First-principles data

| Crystal | Space group | Case | Functional | Strong-absorption onset (α = 10 μm⁻¹) [eV] | 589 nm reflectivity [%] | Refractive index n (λ = 589 nm) | Extinction coefficient at 589 nm | Refractive index n (λ = 193 nm) | Extinction coefficient at 193 nm |
|---|---|---|---|---|---|---|---|---|---|
| monoclinic Pb2YNbO6 | C2/m | in the Pb2LaNbO6 lattice | HSE06 hybrid DFT | 4.621 | 15.15 | 2.275 | 0.000 | 2.320 | 1.478 |